Computed values

Calculations on Ruddlesden-Popper Sr₄Ti₃O₁₀ with 4 Sr replaced by Ca per 2 formula units (lowest arrangement found, stress-free, space group Aea2, the ideal Ruddlesden-Popper cell's axes a ≤ b) with PBEsol on r²SCAN+rVV10 geometries (remark: this method missed its lab check; the Ruddlesden-Popper cell can't hold tilts that may lower it) yield a high-frequency dielectric constant along a of 5.70, an optical dielectric constant along the b axis of 5.70 and an ε_∞ along c of 5.53.
Calculations on Ce in place of Al at the 180° domain wall on (10-10) in wurtzite AlN (the zigzag inversion boundary IDB*, charge +1, one defect per 93 Å² of wall, wall moving held flat) with r²SCAN on r²SCAN+rVV10 geometries (remark: not checked against measurements; uncorrected for its images' field, which can attract the wall) yield an activation energy for the domain wall to step through the defect (easier direction) of 2.869 eV, a harder-direction activation barrier for a domain-wall step across the defect of 2.979 eV, an E_a for domain-wall motion past the defect (overall, easy direction) of 3.173 eV and an overall activation energy for the domain wall to cross the defect, harder direction of 3.206 eV.
Calculations on orthorhombic antipolar ZrO₂ (space group No. 61, Pbca) containing scandium on 6.25% of its cation sites and charge-balancing oxygen vacancies on 1.56% of its O sites (clamped to the polar phase's (111) plane at 0% biaxial strain, in its own lowest orientation, one quasi-random Zr30Sc2O63 cell) with DFT (PBEsol) (remark: not checked against measurements) yield a minimum pseudocubic lattice parameter of 5.026 Å, a median of the three pseudocubic lattice parameters of 5.091 Å and a longest edge of the pseudocubic cell of 5.238 Å.
With r²SCAN-D4//ωB97X-D3(BJ), we obtain for the gas-phase dissociative electron attachment e⁻ + GaCl2 → GaCl⁻ + Cl (remark: not checked against measurements) a thermodynamic energy threshold E_thr at 0 K of 1.92 eV.
With r²SCAN+rVV10, we obtain for Yb-doped polar orthorhombic Hf₀.₅Zr₀.₅O₂ (Pca2₁) with Yb on 18.8% of cation sites and charge-compensating vacancies on 4.69% of O sites (stress-free, one quasi-random Hf13Zr13Yb6O61 cell) (remark: not checked against measurements; the polar phase is strongly distorted) an a of 5.240 Å, a unit-cell edge b of 5.084 Å and a unit-cell parameter c of 5.125 Å.
With LAK + Boltzmann transport with a constant relaxation time, we obtain for CaPtIn2 (Cmcm) (r2SCAN structure, axes a < c < b) (remark: the same calculation in r2SCAN missed its lab check on Hall coefficients for a constant mean free path) a weak-field ordinary Hall coefficient at 295 K with the magnetic field along the a axis of 0.092 ×10⁻¹⁰ m³/C, an initial slope dρ_H/dB of the ordinary Hall resistivity for B ∥ b at 295 K (negative if electron-like) of 2.16 ×10⁻¹⁰ m³/C, a low-field ordinary Hall coeff. (295 K, B ∥ c, n-type negative) of -0.257 ×10⁻¹⁰ m³/C and an ordinary R_H at 295 K (low-field limit, directional average, negative if electron-like) of 0.665 ×10⁻¹⁰ m³/C.
With r²SCAN+rVV10, we obtain for a W atom (bonded to 6 F, and to O of the surface) of intact adsorbed WF6 on a-InGaZnO₄ with OH coverage of 6.9 nm⁻² (coverage 0.86 per nm²) (remark: one small patch, and a learned potential made the glass; the surface is metastable, as it has a lower form; a bond of the surface opens) a min. W-F bond distance of 1.85 Å, a longest W-F bond distance of 2.06 Å, a tungsten–oxygen bond distance to the surface of 1.78 Å and a height relative to the topmost heavy atom of the surface before adsorption of 1.1 Å.
Calculations on Pt single atom + V_Se(top) in free-standing GaSe monolayer with rev-vdW-DF2 on r²SCAN+rVV10 geometries (remark: not checked against measurements; the path crosses beside the opening; a trap on the path costs more to leave; from below, a trap on the path costs more to leave) yield a ΔE‡ for downward passage through the sheet, relative to the landing site on the upper face of 2.83 eV and a through-layer migration barrier for an atom landing on the lower face, relative to its landing site of 0.26 eV.